Calculations on monoclinic CaLa6Zn2 in C2/m, no. 12 with DFT (r2SCAN) yield a nearest neighbours (Ca–Zn) of 3.18 Å and a nearest neighbours (La–Zn) of 3.18 Å. Calculations on tetragonal CaO2 in I4/mmm, no. 139 with DFT (r2SCAN) yield a field gradient Vzz (Ca) of 1.23 ×10²¹ V/m², a field gradient's asymmetry (Ca) of 0.00, a quadrupole coupling size (Ca) of 1.22 MHz, a highest NQR line (Ca) of 0.261 MHz, a field gradient Vzz (O) of 30.0 ×10²¹ V/m² and a field gradient's asymmetry (O) of 0.00. With DFT (r2SCAN), we obtain for tetragonal NiCu2Al4 in I4/mmm, no. 139 a permittivity at 633 nm (ε1) of 5.0 and a permittivity at 633 nm (ε2) of 31. With DFT (r2SCAN), we obtain for tetragonal MgGa2SiAs4 in I-42m, no. 121 a hole mass (in the ab plane) of 0.48 m_e and a hole mass (along c) of 0.38 m_e. With DFT (r2SCAN), we obtain for triclinic La4FeGa in P-1, no. 2 a field gradient Vzz (Fe) of -1.51 ×10²¹ V/m², a field gradient's asymmetry (Fe) of 0.70, a field gradient Vzz (Ga) of -3.16 ×10²¹ V/m², a field gradient's asymmetry (Ga) of 0.78, a quadrupole coupling size (Ga) of 13.1 MHz and a highest NQR line (Ga) of 7.18 MHz. Calculations on triclinic Pd2Pt5B2 in P-1, no. 2 with DFT (r2SCAN) yield a volume of 14.2 Å³/atom. With r2SCAN+rVV10, we obtain for MoTeSe in R3m an energy above hull of 27 meV/atom, a cohesive energy of 4.24 eV/atom, a density of 7.26 g/cm³ and a formation energy with spin-orbit coupling of -0.498 eV/atom. With DFT (r2SCAN), we obtain for Sr3Pa2ZrN6 in C2/m a plasma frequency of 2.65 eV, a rms Fermi velocity of 2.77 ×10⁵ m/s, a resistivity times mean free path of 21.8 ×10⁻¹⁶ Ω m², a lowest plasma frequency of 2.23 eV, a highest plasma frequency of 3.26 eV and a resistivity times mean free path along best axis of 16.0 ×10⁻¹⁶ Ω m².